formula  case  theory  remark  result
α-cristobalite SiO2(101) with a single-silanol surface concentration of 4.9 × 10¹⁴ cm⁻²  reaction O-H* + SiF4 → O-SiF3* + HF (first ligand exchange), cell area 1.63 nm²  RPBE//r2SCAN+rVV10  r2SCAN+rVV10 missed its lab check on barriers  activation energy E_a measured from the adsorbed state 1.24 eV; ΔE‡ relative to separated reactants 1.31 eV; reverse barrier height measured from the adsorbed product state 1.08 eV; overall kinetic barrier (largest E_later − E_earlier over all pairs of states, counting desorption) 1.31 eV
Ge(100) 2×1 with each dimer SH-capped on one atom and H-capped on the other, the SH-capped atoms all on the same side of the row  etch step (*Ge)2(*GeH)Ge(SH) + HF(g) + H2O(g) → (*Ge)2(*GeH)GeF + H2O(g) + H2S(g) (HF replacing SH, with H2O as the proton's relay), site atom Ge initially bonded to S (2.26 Å) and three Ge (2.45, 2.46, 2.50 Å), 1.28 nm² supercell  RPBE//r2SCAN+rVV10  r2SCAN+rVV10 missed its lab check on barriers  E_a from the adsorbed state 1.21 eV; energy of the transition state relative to the isolated reactants 0.82 eV; activation energy of the reverse reaction, measured from the adsorbed products 0.16 eV; overall barrier height with desorption, max(E_j − E_i) for state j after state i 1.21 eV